Computed values

At the DFT-PBEsol level, neutral V_{Si} (5-fold site) in tetragonal La2Pt4GeSi3 [P-4m2] (30-atom supercell, referenced to the pure elements) shows an energy of formation of 2.93 eV.